Computed values

amorphous SiO2 with 4.1 OH per nm², reaction [C5H7O2]* + MoF6 → F* + [C5H7O2]MoF5* at a full inhibitor layer of acetylacetone (enol) (bound by Hacac → C5H7O2* + H*; 0.7 per nm²), 1.45 nm² cell / r2SCAN+rVV10 (remark: not checked against measurements; an unconfirmed saddle; one patch of a glass that a learned potential made; the slab has a lower form) / apparent activation energy relative to the separated reactants 0.11 eV / ΔE‡ (from the adsorbed state) 0.85 eV
amorphous Si3N4 with 4.3 NH2 and 4.3 NH per nm², reaction Ru(chd)(CO)3 → RuC9H8O3(NH2)* (in which the surface's Si-N bond parts, with what it took from the surface in brackets; Ru(chd)(CO)3 = tricarbonyl(1,3-cyclohexadiene)ruthenium) at a full inhibitor layer of acetic acid (bound by AcOH + NH2* → C2H3O2* + NH3; 4.3 per nm²), less one molecule per cell,, 1.16 nm² cell / rev-vdW-DF2//r2SCAN+rVV10 (remark: not checked against measurements; its edge-sharing tetrahedra may be unusually reactive; one patch of a glass that a learned potential made; the slab has a lower form) / apparent activation energy relative to the separated reactants 0.72 eV / ΔE‡ (from the adsorbed state) 1.37 eV / transition-state destabilization by the inhibitor (positive if raised), inhibited minus uninhibited surface at their respective best sites -0.22 eV / ΔE, separated reactants → adsorbed products -0.64 eV